Calculated properties

Fe3Ge in Pm-3m, (111) surface, 10.5 Å film | DFT-r2SCAN (remark: doubtful: it includes the strain energy of another functional's geometry) | E_surf 1.76 J/m^2
(110) chalcopyrite CuGaSe2 surface in I-42d, d_slab = 6.0 Å | DFT (LDA) (remark: doubtful: it includes the strain energy of another functional's geometry) | E_surf 0.53 J/m^2
(11-20) La2Au2SnAs surface in P-6m2, d_slab = 9.4 Å | DFT-PBE | E_surf 0.73 J/m^2
(100) ordered TiSi0.5Ge1.5 surface in C2, d_slab = 8.6 Å | DFT-r2SCAN (remark: doubtful: it includes the strain energy of another functional's geometry) | E_surf 1.50 J/m^2